First-principles data

Ag₃Ca₂Y (P4/mmm) was studied in r²SCAN (remark: metallic, and in good metals electrons carry most of the heat), where its Wiedemann–Franz electronic thermal conductivity at 300 K equals 41 W/(m·K), its Pugh's ratio B/G equals 2.46, its vl equals 3.64 km/s, its transverse sound velocity equals 1.87 km/s, its mean sound velocity vm equals 2.10 km/s, its θ_Debye equals 214 K and its κ_min equals 0.48 W/(m·K). Within r²SCAN, Nb2MoSi2 (P4/mbm) (remark: metallic, and in good metals electrons carry most of the heat) is found to have a Wiedemann–Franz electronic thermal conductivity at 300 K of 18 W/(m·K), a Pugh's ratio B/G of 1.66, a vl of 7.31 km/s, a transverse sound velocity of 4.23 km/s, a mean sound velocity vm of 4.69 km/s, a θ_Debye of 562 K and a κ_min of 1.4 W/(m·K). Within r2SCAN+rVV10, PdRhSe4 (P2/m) (remark: metallic, and in good metals electrons carry most of the heat) is found to have a r²SCAN Wiedemann-Franz electronic thermal conductivity κel at 300 K of 30 W/(m·K), a Pugh's ratio B/G of 2.47, a vl of 3.76 km/s, a transverse sound velocity of 1.93 km/s, a mean sound velocity vm of 2.16 km/s, a θ_Debye of 238 K and a κ_min of 0.58 W/(m·K). Within r²SCAN, Al₄Ga₂LaPd (P4/mmm) (remark: metallic, and in good metals electrons carry most of the heat) is found to have a Wiedemann–Franz electronic thermal conductivity at 300 K of 46 W/(m·K), a Pugh's ratio B/G of 1.62, a vl of 5.68 km/s, a transverse sound velocity of 3.31 km/s, a mean sound velocity vm of 3.67 km/s, a θ_Debye of 410 K and a κ_min of 0.96 W/(m·K).